## gas-phase reaction Rh(Me-amd)(CO)2 → Rh(Me-amd)(CO) + CO, Me-amd: N,N'-dimethylacetamidinate
a collision-limit estimate on CCSD(T)//PBE0-D3(BJ) with Lindemann falloff results
remark: not checked against measurements
log10 of an upper bound on the rate constant in s⁻¹ (300 °C, in 100 Pa of N2): -1.1

## gas-phase reaction CH2CHNCCH2 → CH2CN + CH2CH
a collision-limit estimate on CCSD(T)//PBE0-D3(BJ) with Lindemann falloff results
remark: not checked against measurements
log10 of an upper bound on the rate constant in s⁻¹ (300 °C, in 100 Pa of N2): -6.5